First-principles data

Formula, Space group, Theory, Remark, Electron band mass [m0]
Sc3Al2AgSe8, R3m, DFT (PBEsol), doubtful: the gap is so narrow that the bands may be inverted, 0.18
SrYAgSeTe2, Cmcm, DFT (PBEsol), -, 0.57
HInSe2, R3m, DFT (PBEsol), -, 0.12
Sr2MgI6, C2/m, r2SCAN meta-GGA, -, 0.41
CdHgZnTe3, Imm2, DFT-LDA, -, 0.03
Hg3SSe2, C2/c, r2SCAN meta-GGA, -, 0.31
MgCdZn2S4, Amm2, DFT (PBEsol), -, 0.17
YAgSe2, P3m1, SCAN+rVV10, doubtful, 0.84
Sr2Cd2In6O12Te, Fmm2, DFT (PBEsol), -, 0.27
RbKScF5, Pmmm, r2SCAN meta-GGA, doubtful, 3.69
RbZnP, P6_3/mmc, DFT (PBEsol), -, 0.14
In3Al2P4As, R3m, AM05, -, 0.09
Sr2CaSnTe3Se, Pm, DFT (PBEsol), doubtful, 0.39
Ni2Ge3O8, C2/m, SOGGA, doubtful, 3.54
BaNaN, I4mm, DFT (PBEsol), doubtful: the gap is so narrow that the bands may be inverted, 0.17
BeCuGaS3, Cm, r2SCAN+SOC, -, 0.27